When NiAs-type PtSb [P63/mmc] is calculated with GGA-PBE, the a is 4.227 Å, the c is 5.537 Å, the volumetric mass density is 12.28 g/cm³, the mean nearest-neighbour distance is 2.787 Å and the minimum interatomic distance is 2.769 Å. Measurements on PtSb (P63/mmc) find a = 4.138, c = 5.471 Å (NiAs type).